First-principles data

1. Sr6Ca2ScO9 (strontium calcium scandium oxide) (space group P-31m): r2SCAN shear modulus of elasticity 67 GPa, E 167 GPa